Relaxed structures from a DFT study of HI adsorbed on Si-terminated NbSi2(10-12) precovered with 7.8 F per nm²

They can include metastable forms and reference structures, such as a clean host or a free molecule. Learned potentials proposed many of the starting structures, and made any amorphous part.

A slab (F12HINb27Si60), relaxed in rev-vdW-DF2 with the first 45 atoms held:
101
Lattice="14.3393 0 0 -4.658 10.7008 0 0 0 25" pbc="T T F"
Si 10.837 1.617 6
Si 6.56 2.243 6.037
Si -0.275 5.184 6
Si 9.787 5.81 6.037
Si 2.952 8.751 6
Si -1.325 9.377 6.037
Si 13.782 0.504 6.487
Si 2.67 4.071 6.487
Si 5.897 7.638 6.487
Nb 8.364 0.541 6.881
Si 4.105 1.081 6.863
Nb 11.592 4.108 6.881
Si 7.332 4.648 6.863
Nb 0.479 7.674 6.881
Si 10.559 8.215 6.863
Nb 0.284 2.986 7.313
Nb 3.511 6.553 7.313
Nb 6.738 10.12 7.313
Nb 1.702 0.082 7.744
Nb 4.929 3.648 7.744
Nb 8.156 7.215 7.744
Si 9.119 3.031 7.763
Si -1.993 6.598 7.763
Si 1.234 10.165 7.763
Si 12.238 1.901 8.138
Si 1.126 5.468 8.138
Si 4.353 9.035 8.138
Si 6.803 2.023 8.588
Si 2.526 2.649 8.626
Si 10.03 5.59 8.588
Si 5.753 6.216 8.626
Si -1.082 9.157 8.588
Si 8.981 9.783 8.626
Si 9.748 0.911 9.076
Si -1.364 4.478 9.076
Si 1.863 8.045 9.076
Nb 4.331 0.947 9.47
Si 0.071 1.487 9.451
Nb 7.558 4.514 9.47
Si 3.298 5.054 9.451
Nb 10.785 8.081 9.47
Si 6.525 8.621 9.451
Nb 10.589 3.393 9.901
Nb -0.523 6.96 9.901
Nb 2.704 10.526 9.901
Nb 12.01 0.487 10.303
Si 5.088 3.427 10.318
Nb 0.898 4.06 10.299
Si 8.336 7.012 10.338
Nb 4.119 7.629 10.296
Si -2.804 10.554 10.312
Si 8.22 2.287 10.698
Si 11.442 5.857 10.709
Si 0.337 9.419 10.696
Si 12.842 3.079 11.215
Si 5.92 6.003 11.235
Si 1.725 6.655 11.225
Si 4.945 10.22 11.229
Si 2.702 2.458 11.291
Si 9.145 9.569 11.333
Si 5.72 1.342 11.747
Si 8.95 4.894 11.748
Si -2.174 8.468 11.758
Nb 0.301 1.386 11.966
Nb 3.52 4.961 11.972
Nb 6.723 8.521 11.974
Si 10.412 1.868 12.081
Si -0.681 5.44 12.074
Si 2.521 9.021 12.087
Nb 3.346 0.205 12.343
Nb 6.572 3.77 12.37
Nb 9.79 7.308 12.477
Nb 11.209 4.378 12.839
Nb 7.964 0.824 12.853
Si 4.376 7.746 12.948
Nb 0.091 7.962 12.851
Si 12.282 0.611 12.954
Si 1.173 4.175 12.954
Si 7.4 6.359 13.119
Si 4.225 2.821 13.189
Si -3.639 9.973 13.227
Si 8.859 3.126 13.46
Si -2.227 6.681 13.456
Si 0.949 10.278 13.479
Si -0.245 2.607 14.111
Si 2.967 6.18 14.113
Si 6.187 9.754 14.109
F 12.63 3.414 14.449
F 6.881 5.564 14.496
F 1.51 6.99 14.46
F 4.732 10.563 14.465
F 6.548 0.351 14.679
F 3.834 2.226 14.669
F 9.766 3.913 14.693
F -1.321 7.445 14.686
F -3.745 9.846 14.87
F 0.148 2.267 15.627
F 3.371 5.833 15.626
I 9.534 7.356 15.629
F 6.595 9.419 15.628
H 9.026 5.816 15.875

A slab (F12HINb27Si60), relaxed in rev-vdW-DF2 with the first 45 atoms held:
101
Lattice="14.3393 0 0 -4.658 10.7008 0 0 0 25" pbc="T T F"
Si 10.837 1.617 6
Si 6.56 2.243 6.037
Si -0.275 5.184 6
Si 9.787 5.81 6.037
Si 2.952 8.751 6
Si -1.325 9.377 6.037
Si 13.782 0.504 6.487
Si 2.67 4.071 6.487
Si 5.897 7.638 6.487
Nb 8.364 0.541 6.881
Si 4.105 1.081 6.863
Nb 11.592 4.108 6.881
Si 7.332 4.648 6.863
Nb 0.479 7.674 6.881
Si 10.559 8.215 6.863
Nb 0.284 2.986 7.313
Nb 3.511 6.553 7.313
Nb 6.738 10.12 7.313
Nb 1.702 0.082 7.744
Nb 4.929 3.648 7.744
Nb 8.156 7.215 7.744
Si 9.119 3.031 7.763
Si -1.993 6.598 7.763
Si 1.234 10.165 7.763
Si 12.238 1.901 8.138
Si 1.126 5.468 8.138
Si 4.353 9.035 8.138
Si 6.803 2.023 8.588
Si 2.526 2.649 8.626
Si 10.03 5.59 8.588
Si 5.753 6.216 8.626
Si -1.082 9.157 8.588
Si 8.981 9.783 8.626
Si 9.748 0.911 9.076
Si -1.364 4.478 9.076
Si 1.863 8.045 9.076
Nb 4.331 0.947 9.47
Si 0.071 1.487 9.451
Nb 7.558 4.514 9.47
Si 3.298 5.054 9.451
Nb 10.785 8.081 9.47
Si 6.525 8.621 9.451
Nb 10.589 3.393 9.901
Nb -0.523 6.96 9.901
Nb 2.704 10.526 9.901
Nb 12.017 0.492 10.314
Si 5.089 3.429 10.314
Nb 0.905 4.066 10.31
Si 8.337 7.012 10.333
Nb 4.126 7.634 10.306
Si -2.805 10.555 10.308
Si 8.224 2.283 10.7
Si 11.445 5.856 10.709
Si 0.34 9.415 10.696
Si 12.819 3.049 11.224
Si 5.931 6.012 11.233
Si 1.7 6.622 11.231
Si 4.921 10.188 11.237
Si 2.715 2.47 11.291
Si 9.158 9.58 11.338
Si 5.724 1.349 11.739
Si 8.949 4.899 11.739
Si -2.174 8.475 11.749
Nb 0.324 1.405 11.966
Nb 3.542 4.979 11.968
Nb 6.746 8.54 11.969
Si 10.403 1.86 12.098
Si -0.691 5.432 12.088
Si 2.513 9.013 12.097
Nb 3.358 0.217 12.329
Nb 6.578 3.78 12.364
Nb 9.79 7.319 12.472
Nb 11.187 4.378 12.837
Nb 0.071 7.955 12.847
Nb 7.948 0.819 12.854
Si 12.044 0.308 12.978
Si 0.939 3.879 12.974
Si 4.138 7.451 12.967
Si 7.412 6.367 13.108
Si 4.242 2.833 13.183
Si -3.604 9.986 13.225
Si 8.851 3.126 13.463
Si -2.238 6.681 13.458
Si 0.945 10.273 13.476
Si 13.435 1.936 14.096
Si 2.325 5.505 14.1
Si 5.526 9.056 14.1
F 12.395 3.239 14.443
F 6.878 5.541 14.467
F 1.29 6.806 14.455
F 4.509 10.366 14.467
F 3.83 2.176 14.635
F 6.503 0.378 14.678
F 9.718 3.952 14.69
F -1.366 7.474 14.687
F -3.62 9.82 14.868
F -0.507 1.609 15.615
F 2.743 5.169 15.611
I 9.482 7.431 15.612
F 5.94 8.698 15.612
H 8.781 5.972 15.882

A slab (F12HINb27Si60), relaxed in rev-vdW-DF2 with the first 45 atoms held:
101
Lattice="14.3393 0 0 -4.658 10.7008 0 0 0 25" pbc="T T F"
Si 10.837 1.617 6
Si 6.56 2.243 6.037
Si -0.275 5.184 6
Si 9.787 5.81 6.037
Si 2.952 8.751 6
Si -1.325 9.377 6.037
Si 13.782 0.504 6.487
Si 2.67 4.071 6.487
Si 5.897 7.638 6.487
Nb 8.364 0.541 6.881
Si 4.105 1.081 6.863
Nb 11.592 4.108 6.881
Si 7.332 4.648 6.863
Nb 0.479 7.674 6.881
Si 10.559 8.215 6.863
Nb 0.284 2.986 7.313
Nb 3.511 6.553 7.313
Nb 6.738 10.12 7.313
Nb 1.702 0.082 7.744
Nb 4.929 3.648 7.744
Nb 8.156 7.215 7.744
Si 9.119 3.031 7.763
Si -1.993 6.598 7.763
Si 1.234 10.165 7.763
Si 12.238 1.901 8.138
Si 1.126 5.468 8.138
Si 4.353 9.035 8.138
Si 6.803 2.023 8.588
Si 2.526 2.649 8.626
Si 10.03 5.59 8.588
Si 5.753 6.216 8.626
Si -1.082 9.157 8.588
Si 8.981 9.783 8.626
Si 9.748 0.911 9.076
Si -1.364 4.478 9.076
Si 1.863 8.045 9.076
Nb 4.331 0.947 9.47
Si 0.071 1.487 9.451
Nb 7.558 4.514 9.47
Si 3.298 5.054 9.451
Nb 10.785 8.081 9.47
Si 6.525 8.621 9.451
Nb 10.589 3.393 9.901
Nb -0.523 6.96 9.901
Nb 2.704 10.526 9.901
Nb 12.011 0.5 10.306
Si 5.08 3.421 10.309
Nb 0.905 4.059 10.314
Si 8.317 6.996 10.314
Nb 4.132 7.633 10.31
Si -2.775 10.579 10.333
Si 8.225 2.282 10.696
Si 11.451 5.85 10.699
Si 0.332 9.423 10.709
Si 12.806 3.054 11.237
Si 1.707 6.616 11.224
Si 9.158 9.579 11.233
Si 4.927 10.189 11.231
Si 2.705 2.446 11.338
Si 5.942 6.037 11.291
Si 5.71 1.341 11.749
Si 8.951 4.916 11.739
Si -2.163 8.466 11.739
Nb 0.292 1.406 11.97
Nb 3.551 4.972 11.966
Nb 6.769 8.546 11.968
Si 10.398 1.879 12.097
Si -0.708 5.427 12.098
Si 2.536 8.999 12.088
Nb 6.584 3.784 12.329
Nb 9.805 7.347 12.365
Nb 3.336 0.184 12.471
Nb 7.956 0.821 12.848
Nb 0.074 7.944 12.837
Nb 11.175 4.386 12.853
Si 12.024 0.317 12.967
Si 0.933 3.876 12.978
Si 4.166 7.446 12.974
Si -3.7 9.934 13.108
Si 4.279 2.854 13.225
Si 7.469 6.4 13.183
Si 8.83 3.138 13.476
Si -2.26 6.692 13.462
Si 0.989 10.247 13.458
Si 13.411 1.923 14.1
Si 2.324 5.504 14.096
Si 5.552 9.072 14.1
F 1.284 6.806 14.442
F 12.393 3.233 14.467
F 10.105 9.104 14.465
F 4.518 10.373 14.454
F 7.054 5.74 14.633
F 6.521 0.34 14.686
F 9.729 3.945 14.678
F -1.395 7.517 14.69
F 4.251 2.686 14.868
I 3.03 0.289 15.617
F -0.513 1.567 15.611
F 2.721 5.178 15.615
F 5.97 8.736 15.611
H -2.301 9.516 15.882

A slab (F12HINb27Si60), relaxed in rev-vdW-DF2 with the first 45 atoms held:
101
Lattice="14.3393 0 0 -4.658 10.7008 0 0 0 25" pbc="T T F"
Si 10.837 1.617 6
Si 6.56 2.243 6.037
Si -0.275 5.184 6
Si 9.787 5.81 6.037
Si 2.952 8.751 6
Si -1.325 9.377 6.037
Si 13.782 0.504 6.487
Si 2.67 4.071 6.487
Si 5.897 7.638 6.487
Nb 8.364 0.541 6.881
Si 4.105 1.081 6.863
Nb 11.592 4.108 6.881
Si 7.332 4.648 6.863
Nb 0.479 7.674 6.881
Si 10.559 8.215 6.863
Nb 0.284 2.986 7.313
Nb 3.511 6.553 7.313
Nb 6.738 10.12 7.313
Nb 1.702 0.082 7.744
Nb 4.929 3.648 7.744
Nb 8.156 7.215 7.744
Si 9.119 3.031 7.763
Si -1.993 6.598 7.763
Si 1.234 10.165 7.763
Si 12.238 1.901 8.138
Si 1.126 5.468 8.138
Si 4.353 9.035 8.138
Si 6.803 2.023 8.588
Si 2.526 2.649 8.626
Si 10.03 5.59 8.588
Si 5.753 6.216 8.626
Si -1.082 9.157 8.588
Si 8.981 9.783 8.626
Si 9.748 0.911 9.076
Si -1.364 4.478 9.076
Si 1.863 8.045 9.076
Nb 4.331 0.947 9.47
Si 0.071 1.487 9.451
Nb 7.558 4.514 9.47
Si 3.298 5.054 9.451
Nb 10.785 8.081 9.47
Si 6.525 8.621 9.451
Nb 10.589 3.393 9.901
Nb -0.523 6.96 9.901
Nb 2.704 10.526 9.901
Nb 12.01 0.501 10.307
Si 5.078 3.422 10.306
Nb 0.904 4.06 10.312
Si 8.314 6.993 10.307
Nb 4.132 7.632 10.31
Si -2.773 10.58 10.339
Si 8.227 2.28 10.695
Si 11.453 5.849 10.699
Si 0.331 9.423 10.712
Si 12.805 3.056 11.238
Si 1.705 6.614 11.225
Si 9.153 9.582 11.235
Si 4.929 10.187 11.232
Si 2.704 2.445 11.334
Si 5.938 6.036 11.291
Si 5.708 1.343 11.749
Si 8.953 4.911 11.737
Si -2.162 8.467 11.74
Nb 0.293 1.409 11.965
Nb 3.55 4.967 11.964
Nb 6.775 8.544 11.972
Si 10.402 1.879 12.097
Si -0.716 5.432 12.101
Si 2.536 8.996 12.087
Nb 6.59 3.782 12.318
Nb 9.801 7.342 12.348
Nb 3.331 0.194 12.496
Nb 7.956 0.82 12.846
Nb 0.072 7.942 12.84
Nb 11.175 4.388 12.854
Si 12.029 0.319 12.969
Si 0.927 3.878 12.975
Si 4.165 7.438 12.975
Si -3.72 9.922 13.114
Si 4.297 2.853 13.234
Si 7.471 6.39 13.177
Si 8.83 3.136 13.475
Si -2.274 6.701 13.475
Si 0.99 10.246 13.453
Si 13.417 1.933 14.095
Si 2.325 5.497 14.097
Si 5.543 9.069 14.099
F 1.29 6.802 14.442
F 12.393 3.236 14.466
F 4.512 10.372 14.454
F 7.077 5.754 14.642
F 10.162 9.284 14.583
F 6.508 0.335 14.698
F 9.727 3.945 14.678
F -1.379 7.517 14.681
F 4.465 2.779 14.868
I 2.887 0.18 15.561
F -0.501 1.58 15.607
F 2.72 5.167 15.615
F 5.963 8.734 15.609
H 4.251 0.919 16.095

A slab (F12Nb27Si60), relaxed in rev-vdW-DF2 with the first 45 atoms held:
99
Lattice="14.3393 0 0 -4.658 10.7008 0 0 0 25" pbc="T T F"
Si 10.837 1.617 6
Si 6.56 2.243 6.037
Si -0.275 5.184 6
Si 9.787 5.81 6.037
Si 2.952 8.751 6
Si -1.325 9.377 6.037
Si 13.782 0.504 6.487
Si 2.67 4.071 6.487
Si 5.897 7.638 6.487
Nb 8.364 0.541 6.881
Si 4.105 1.081 6.863
Nb 11.592 4.108 6.881
Si 7.332 4.648 6.863
Nb 0.479 7.674 6.881
Si 10.559 8.215 6.863
Nb 0.284 2.986 7.313
Nb 3.511 6.553 7.313
Nb 6.738 10.12 7.313
Nb 1.702 0.082 7.744
Nb 4.929 3.648 7.744
Nb 8.156 7.215 7.744
Si 9.119 3.031 7.763
Si -1.993 6.598 7.763
Si 1.234 10.165 7.763
Si 12.238 1.901 8.138
Si 1.126 5.468 8.138
Si 4.353 9.035 8.138
Si 6.803 2.023 8.588
Si 2.526 2.649 8.626
Si 10.03 5.59 8.588
Si 5.753 6.216 8.626
Si -1.082 9.157 8.588
Si 8.981 9.783 8.626
Si 9.748 0.911 9.076
Si -1.364 4.478 9.076
Si 1.863 8.045 9.076
Nb 4.331 0.947 9.47
Si 0.071 1.487 9.451
Nb 7.558 4.514 9.47
Si 3.298 5.054 9.451
Nb 10.785 8.081 9.47
Si 6.525 8.621 9.451
Nb 10.589 3.393 9.901
Nb -0.523 6.96 9.901
Nb 2.704 10.526 9.901
Nb 12.009 0.494 10.302
Si 5.09 3.428 10.312
Nb 0.897 4.061 10.302
Si 8.317 6.994 10.312
Nb 4.124 7.627 10.302
Si -2.795 10.562 10.312
Si 8.223 2.286 10.699
Si 11.451 5.853 10.699
Si 0.338 9.419 10.699
Si 12.837 3.086 11.227
Si 1.724 6.653 11.227
Si 4.952 10.22 11.228
Si 2.701 2.455 11.293
Si 5.928 6.022 11.292
Si 9.155 9.589 11.293
Si 5.716 1.337 11.749
Si 8.944 4.904 11.749
Si -2.169 8.471 11.749
Nb 0.299 1.393 11.979
Nb 3.526 4.96 11.978
Nb 6.753 8.527 11.979
Si 10.411 1.887 12.088
Si -0.701 5.454 12.088
Si 2.526 9.021 12.088
Nb 3.341 0.199 12.359
Nb 6.569 3.766 12.359
Nb 9.796 7.333 12.358
Nb 7.969 0.827 12.853
Nb 11.197 4.394 12.853
Nb 0.084 7.961 12.853
Si 12.277 0.615 12.952
Si 1.164 4.183 12.952
Si 4.391 7.75 12.953
Si 4.225 2.818 13.184
Si 7.452 6.385 13.182
Si -3.66 9.952 13.183
Si 8.841 3.142 13.48
Si -2.272 6.71 13.481
Si 0.954 10.276 13.481
Si -0.261 2.624 14.118
Si 2.966 6.189 14.118
Si 6.194 9.757 14.118
F 12.621 3.432 14.461
F 1.51 6.998 14.461
F 4.739 10.567 14.462
F 7.053 5.75 14.645
F 6.551 0.347 14.681
F 3.827 2.193 14.65
F 9.78 3.914 14.681
F -1.334 7.482 14.68
F -4.056 9.328 14.651
F 0.143 2.27 15.626
F 3.37 5.836 15.627
F 6.597 9.402 15.626
